Compound & System & Method & Remark & Stockholder (Hirshfeld) charge on Te [e] & Least positive Hirshfeld charge on one ethylmethylamido ligand [e] & Most positive Hirshfeld charge on one ethylmethylamido ligand [e] & Unpaired spin population on tellurium from Hirshfeld analysis & Lowest Hirshfeld spin population on one ethylmethylamido ligand & Highest Hirshfeld spin population on one ethylmethylamido ligand \\
\hline
gaseous Te(NEtMe)2⁺ & doublet, cation of: bis(ethylmethylamido)tellurium & ωB97X-D3(BJ) & the ion is at best metastable & 0.57 & 0.12 & 0.31 & 0.43 & 0.04 & 0.53 \\